WMoTe4 in P-6m2 by r2SCAN+rVV10 => m_e* 0.46 m_0
lutetium scandium oxide in P3m1, No. 156 by GGA-PBE => m_e* 1.04 m_0